When a C atom (bonded to 3 H and N) of intact adsorbed HNEtMe on OH-terminated m-HfO2(-111) (terminal OH: 2.3 nm⁻², bridging OH: 2.3 nm⁻²) (adsorbate coverage of 0.76 per nm²) is calculated with r2SCAN ΔSCF on r2SCAN+rVV10 geometries (remark: not checked against measurements), the core-level C 1s binding-energy shift (relative to C bonded to 3 H and N in gaseous HNEtMe) is -0.74 eV, the initial-state part of the C 1s shift (relative to C bonded to 3 H and N in gaseous HNEtMe) is 0.58 eV and the final-state (screening) part of the C 1s shift (relative to C bonded to 3 H and N in gaseous HNEtMe) is -1.32 eV.
We ran r2SCAN ΔSCF on r2SCAN+rVV10 geometries on a C atom (in C12H34HfN4; bonded to 3 H and N; C-N 1.45 Å) of reacted Hf(NEtMe)4 (turned into C12H34HfN4 (with H2 from the slab, on O)) on (101) face of alpha-cristobalite SiO2 carrying 4.9 hydroxyls per square nanometre as single silanols (adsorbate coverage of 0.61 per nm²) (remark: not checked against measurements; other products may be lower) and found that its core-level C 1s binding-energy shift relative to C bonded to 3 H and N in gaseous Hf(NEtMe)4, a mean over 4 such atoms is 1.32 eV, its initial-state C 1s chemical shift relative to C bonded to 3 H and N in gaseous Hf(NEtMe)4, averaged over 4 such sites is 1.81 eV and its ΔE_FS for C 1s relative to C bonded to 3 H and N in gaseous Hf(NEtMe)4, mean of 4 such atoms is -0.49 eV.